Calculated properties

formula	symmetry	theory	result
Cs2ThSe3	C2/m	hybrid DFT (HSE06)	theoretical E_g^dir 3.48 eV; theoretical band gap including spin-orbit coupling 3.23 eV; theoretical direct band gap with SOC 3.42 eV
monoclinic CsSbCl4	C2/m	r²SCAN+rVV10	G 8.1 GPa; elastic modulus (E) 20.9 GPa; Poisson's ratio σ 0.29; volumetric mass density 3.62 g/cm³; bulk modulus −V(∂P/∂V) 16.5 GPa; universal anisotropy index A^U 0.57
monoclinic PdSiTe3	C2/m	r²SCAN+rVV10	m_e* 0.35 m0
tetragonal BaMgSn3	I4mm	DFT (r2SCAN)	Im ε_inter at ħω = 3 eV 16; Im ε_inter at ħω = 5 eV 4.6
rhombohedral Y7IrBr12	R-3	r²SCAN+rVV10	NN Y–Ir separation 2.66 Å; NN Y–Br separation 2.81 Å
CaTa2O(P4O13)(P2O7)	C2/m	DFT (r2SCAN)	mean atomic volume 14.6 Å^3/atom
orthorhombic Y6Pd5Au	Immm	DFT (r2SCAN)	spectral width of the hyperbolic regime 0.00 eV; interband ε_2 averaged over 800–2500 nm 7.0
orthorhombic GaAl3	Pmmm	DFT (r2SCAN)	unscreened plasma energy of the conduction electrons 12.12 eV; minimum principal-axis bare plasma energy ħω_p,min 11.73 eV; energy of the lowest plasmon mode 15.21 eV; −Re(ε)/Im(ε) at a wavelength of 633 nm 2.3; solar absorptivity of the opaque material 9 %; visible transmittance T_vis at a film thickness of 10 nm 7 %